Computed values

C2SiTi2V2 (space group C2/m) was studied in DFT-PBEsol, where its calculated band gap equals 0.00 eV.
Within DFT (LDA), Ag2Al4Cu (space group Cm) is found to have a calculated band gap of 0.00 eV.
Within HSE06+D3(BJ), a sheet of PtPd3Se8 (space group C2/m) (1 layer) is found to have a calculated band gap of 1.14 eV.
HfZr7C4N (space group R3m) was studied in DFT-HSE06, where its calculated band gap equals 0.00 eV.
Within HISS, B2PAs (space group I-42d) is found to have a calculated band gap of 2.21 eV.
Within DFT-PBEsol, Ni8W (001) (space group I4/mmm) (d_slab = 3.5 Å) is found to have a calculated band gap of 0.00 eV.
Within DFT-HSE06, the (110) surface of MgZrRhIn (space group F-43m) (11.6 Å film) is found to have a calculated band gap of 0.00 eV.
Within DFT-r2SCAN, As2CaCu2Sr (11-20) (space group P-3m1) (d_slab = 6.3 Å) is found to have a calculated band gap of 0.47 eV.
The (110) surface of ScAu (space group Pm-3m) (14.2 Å film) was studied in DFT-HSE06, where its calculated band gap equals 0.00 eV. When bulk ScAu (CsCl type, Pm-3m) is measured, the band gap is 0 eV (a metal, no gap).
AgSrTe3V (space group P21/m) was studied in r2SCAN+rVV10, where its calculated band gap equals 0.00 eV.
Within TM, GaPtTi (11-20) (space group P63/mmc) (d_slab = 6.5 Å) is found to have a calculated band gap of 0.00 eV.
A (110)-cut slab of IrRhW2 (approx. thickness 8 Å, Ni instead of the outermost Rh) was studied in HSEsol, where its calculated band gap equals 0.00 eV.
Al4CoPt2 (0001) (space group R-3m) (d_slab = 6.8 Å) was studied in HSEsol+SOC, where its calculated band gap equals 0.00 eV.
A sheet of CdAlCl4 (space group P-1) (1 layer) was studied in sX-LDA, where its calculated band gap equals 3.48 eV.
Within DFT-PBEsol, the (110) surface of Rh2Pt3 (space group I4/mmm) (7.7 Å film) is found to have a calculated band gap of 0.00 eV.
Within EV93, AgAl4Ge2Y (10-10) (space group R-3m) (d_slab = 6.1 Å) is found to have a calculated band gap of 0.00 eV.
Ag5InSr (100) (space group I-4m2) (d_slab = 7.2 Å) was studied in DFT-HSE06, where its calculated band gap equals 0.00 eV.
Within GW (G0W0 from r2SCAN), Ag3AsSe4 (space group Pmn21) is found to have a calculated band gap of 0.80 eV.
Within HSEsol, LaRhSb2 (space group P4/nmm) is found to have a calculated band gap of 0.00 eV.
Within DFT-r2SCAN, Au2CuTa (space group P4mm) is found to have a calculated band gap of 0.00 eV.
A (001)-cut slab of In8Mg (approx. thickness 10 Å, Cd instead of the outermost In) was studied in DFT-HSE06, where its calculated band gap equals 0.00 eV.
Within DFT-HSE06, CdS2Zn (110) (space group I-42d) (d_slab = 6.0 Å) is found to have a calculated band gap of 3.08 eV.
Al3Fe2Ru (110) (space group P4/mmm) (d_slab = 8.2 Å) was studied in DFT-PBEsol, where its calculated band gap equals 0.00 eV.
Co3Ni (111) (space group Pm-3m) (d_slab = 4.0 Å) was studied in PBEsol+DMFT, where its calculated band gap equals 0.00 eV.
Within DFT-r2SCAN, Ag3Al5 (110) (space group P4/mmm) (d_slab = 10.1 Å) is found to have a calculated band gap of 0.00 eV.
BIrNSr (100) (space group P4/nmm) (d_slab = 13.1 Å) was studied in HSE12, where its calculated band gap equals 0.00 eV.
Within DFT-PBEsol, Co2Sc2Zn (space group Immm) is found to have a calculated band gap of 0.00 eV.
Within DFT (LDA), the (010) surface of La4N2O3 (space group C2/m) (7.3 Å film) is found to have a calculated band gap of 1.46 eV.
Within DFT-HSE06, the (100) surface of ScZn2Ga2 (space group I4/mmm) (3.9 Å film) is found to have a calculated band gap of 0.00 eV.
BaCaAs2 (space group P-62m) was studied in SCAN, where its calculated band gap equals 0.26 eV.
Ag5Cu3Ti (space group Imm2) was studied in PBEsol+DMFT, where its calculated band gap equals 0.00 eV.
Within MS1, the (001) surface of CrPd4 (space group I4/m) (7.7 Å film) (remark: not the ground state) is found to have a calculated band gap of 0.00 eV.